Simulation summary

Sr3SiO (Pnma), (001) surface, 10.6 Å film
functional: r2SCAN+D4
CBM depth below vacuum: 1.6 eV

FeMg2BaH8 (10-10) (#164), film 3.9 angstroms in thickness
functional: GGA-PBEsol
CBM depth below vacuum: 2.3 eV

Sn2Pb3Se5 (11-20) (#166), film 8.5 angstroms in thickness
functional: HSE
CBM depth below vacuum: 3.4 eV

Sn2ZrSe6, 2D sheet
functional: GGA-PBEsol
CBM depth below vacuum: 5.8 eV

Ca3BaGe2 (0 1 0) (#26), film 9.0 angstroms in thickness
functional: DFT-LDA
CBM depth below vacuum: 1.9 eV

Cs2ScAgF6 (Fm-3m), (110) surface, 12.6 Å film
functional: GGA-PBEsol
CBM depth below vacuum: 3.2 eV

MgLuAlO4 (R3m), (11-20) surface, 6.7 Å film
functional: BEEF-vdW
CBM depth below vacuum: 2.6 eV

YHSe2 (#11), 2D sheet, 1 monolayer
functional: HSE06+D3
CBM depth below vacuum: 3.9 eV

Li3YAs2, (10-10) film, about 11 Å thick (on the ordered crystal's own axes), with Ag for the outermost Li
functional: vdW-DF-cx
CBM depth below vacuum: 4.6 eV

MgCdHg2Te4 (R3m), (11-20) surface, 6.9 Å film
functional: HSE
CBM depth below vacuum: 3.7 eV

SrH2PbO2Br2 (Cm), (010) surface, 8.1 Å film
functional: GGA-PBEsol
CBM depth below vacuum: 2.4 eV

InNa5S4 (1 0 0) (#11), film 13.4 angstroms in thickness
functional: GGA-PBEsol
CBM depth below vacuum: 2.5 eV